DFT results

Task: estimate the PBEsol result for tetragonal lutetium iridium indium boride (Lu₂Ir₅InB₂) (P4/mbm, no. 127).
Answer: ρ 16.69 g/cc, energy relative to competing phases -51 meV atom⁻¹ and density of states at the Fermi energy 0.22 per eV per atom

Task: estimate the r2SCAN+rVV10 result for In2Se2S (P61).
Answer: magnetization M 0.0 μB per atom

Q: What does HSE06 give for orthorhombic cesium zinc gold telluride (CsZnAuTe₂) (Cmme, no. 67)?
A: The mean atomic volume is 36 Å^3/atom.

Experiment gives CaSO4 (anhydrite, Cmcm) a bulk modulus of 56.1 GPa (adiabatic).
Task: estimate the r2SCAN+rVV10 result for tetragonal CaSO₄ (I4̄2m, no. 121).
Answer: bulk modulus 75 GPa

Task: estimate the r2SCAN+rVV10 result for monoclinic Hg₃As₄O₈ (P2₁/c, no. 14).
Answer: ρ 6.17 g/cc, energy relative to competing phases 96 meV atom⁻¹ and cohesive energy (E_coh) 3.45 eV atom⁻¹

Q: What does r2SCAN+U give for a (1 1 0)-oriented surface of tetragonal iron tungsten oxide (Fe₂WO₆) (P4₂/mnm, no. 136)?
A: The surface energy per unit area is 0.7 J m-2.

Task: estimate the r²SCAN result for cubic calcium erbium oxide (Ca₃ErO₄) (Pm3̄m, no. 221).
Answer: transparency bandwidth above the lowest plasmon energy 3.25 eV, spectral width of the hyperbolic region 0.00 eV, chroma C* 106, CIELAB L* 73, a* value 13 and CIELAB b* 105

Q: What does r²SCAN give for the (100) surface of Pb4Sn2Sb2O13 (C2221)?
A: The surface energy per unit area is 1.0 J m-2.

Task: estimate the r²SCAN result for the (110) surface of Zn4Te3S (Pmn21).
Answer: ionization potential 5.7 eV

Task: estimate the r²SCAN result for rhombohedral vanadium iron copper germanide (V₃Fe₅CuGe) (R3m, no. 160).
Answer: mean atomic volume 12 Å^3/atom

Q: What does r²SCAN give for hexagonal gadolinium platinum phosphide (Gd₃PtP₃) (P6₃/mmc, no. 194)?
A: The G is 54 GPa and the Young's modulus is 139 GPa.

Task: estimate the r2SCAN+rVV10 result for a (101̄1)-oriented rhombohedral LuHf₃NiIr₃Bi₄ surface (R3m, no. 160) (spin polarization neglected).
Answer: surface energy per unit area 1.7 J m-2

As measured, GeSe (Pnma) has a formation enthalpy of -50.3 kJ/mol (298.15 K).
Q: What does r2SCAN+rVV10 give for alpha-GeSe (spin polarization neglected)?
A: The formation energy per atom is -0.2 eV atom⁻¹.

Q: What does r2SCAN+rVV10 give for a (1 0 0)-oriented cubic ordered Hg₀.₂₅Cd₀.₇₅Se surface (P4̄3m, no. 215)?
A: The surface energy per unit area is 0.4 J m-2.

Task: estimate the r2SCAN+D4 result for orthorhombic GeS.
Answer: area-normalized exfoliation energy 26.9 meV/Å²

Task: estimate the r²SCAN result for monoclinic silver arsenide (AgAs₂) (P2₁/c, no. 14).
Answer: formation energy per atom 0.0 eV atom⁻¹

Q: What does r2SCAN+rVV10 give for monoclinic hafnium zirconium titanium oxide (HfZr₂TiO₈) (P2₁, no. 4)?
A: The G is 90 GPa and the Young's modulus is 229 GPa.

Task: estimate the r²SCAN result for YTa3O6 (P63/mcm).
Answer: magnetization M 0.0 μB per atom

Q: What does r2SCAN+U give for orthorhombic titanium oxide (Ti₂O₃) (Pbcn, no. 60)?
A: The computed Eg (direct) is 1.27 eV.

As measured, Pt3O4 (cubic) has a formation enthalpy of -163 kJ/mol.
Q: What does r²SCAN give for Pt3O4 (Pm-3n)?
A: The formation energy per atom is -0.5 eV atom⁻¹.

Measurements on GeS2 (phase not stated) find a formation enthalpy of -125.4 kJ/mol (298 K).
Q: What does r2SCAN+D4 give for tetragonal GeS₂ (P4₂/nmc, no. 137)?
A: The formation energy per atom is -0.4 eV atom⁻¹.

Task: estimate the strained cells' levels (r2SCAN, without spin-orbit coupling) result for TlCuHfS3 (P21/m) (temperature: 900, bands: hse06, carriers: electrons, doping: 19).
Answer: deformation potential Ξ of the conduction band 1.7 eV

Task: estimate the r²SCAN result for rhombohedral Li-Pd-Pt compound Li₅Pd₄Pt (R3̄m, no. 166).
Answer: G 38 GPa and Young's modulus 102 GPa

Q: What does r²SCAN give for hexagonal Rb-Au compound RbAu₅ (P6/mmm, no. 191)?
A: The minimum eigenvalue of the electron-phonon resistivity tensor ρe-ph at 300 K is 8.59 uOhm cm, the resistivity anisotropy ρ_max/ρ_min is 2.28, the r2SCAN electron-phonon resistivity at 77 K in the Ziman approximation is 3.16 uOhm cm, the phonon-limited temperature coefficient of resistivity α (r2SCAN, 300 K) is 0.339 % per K, the τ_Drude (300 K, r2SCAN) is 13.0 fs and the r2SCAN plasma frequency is 5.23 eV.

Task: estimate the r2SCAN+rVV10 result for GeRuSe (Pmn21).
Answer: bulk modulus 144 GPa

Q: What does r²SCAN give for Ta3C2S (R3m)?
A: The formation energy per atom is -0.8 eV atom⁻¹.

Task: estimate the G₀W₀@r2SCAN result for cubic silver telluride (AgTe₃) (Im3̄m, no. 229).
Answer: electron inelastic mean free path λ at 5 eV in the G0W0 approximation 3.9 nm, G0W0 quasiparticle lifetime of holes 2 eV below the Fermi level 4.3 fs and inelastic scattering length of holes at 2 eV in the G0W0 approximation 4.1 nm

Q: What does r²SCAN give for LuCu6In4GaO12 (P-31m)?
A: The mean atomic volume is 13 Å^3/atom.

Task: estimate the AMSET without the carriers' screening of phonons (r2SCAN's bands fitted to HSE06's, with spin-orbit coupling) result for rhombohedral HgIn₄P₄S (R3m, no. 160).
Answer: p-type carrier mobility at 600 K computed with AMSET 16 cm²/(V s), peak thermoelectric power factor (PF) for holes calculated with AMSET at 600 K 14.2 μW/(cm K²), AMSET thermopower at 600 K for 10¹⁹ cm⁻³ hole doping 395 μV K⁻¹, peak p-type ZT at 600 K with an assumed lattice thermal conductivity 0.46, AMSET hole mobility along the second-best axis at 600 K 22 cm²/(V s) and 1/τ_POP (holes, pure crystal, 600 K) 137.1 per ps

Task: estimate the r²SCAN result for a (1 0 0)-oriented surface of tetragonal calcium nickel carbide (CaNiC) (P4₂/mmc, no. 131).
Answer: surface energy per unit area 1.4 J m-2

Task: estimate the r2SCAN+rVV10 result for tetragonal LiIn₄P₃Te₂ (I4̄m2, no. 119).
Answer: magnetization M 0.0 μB per atom

Task: estimate the AMSET without the carriers' screening of phonons (r2SCAN's bands fitted to HSE06's, with spin-orbit coupling) result for tetragonal Ag₂BeGeO₄ (I4̄, no. 82).
Answer: p-type carrier mobility at 900 K computed with AMSET 0.0 cm²/(V s), peak thermoelectric power factor (PF) for holes calculated with AMSET at 900 K 1.9 μW/(cm K²), AMSET thermopower at 900 K for 10¹⁹ cm⁻³ hole doping 664 μV K⁻¹, peak p-type ZT at 900 K with an assumed lattice thermal conductivity 0.17, AMSET hole mobility along the second-best axis at 900 K 0.0 cm²/(V s) and 1/τ_POP (holes, pure crystal, 900 K) 1470.5 per ps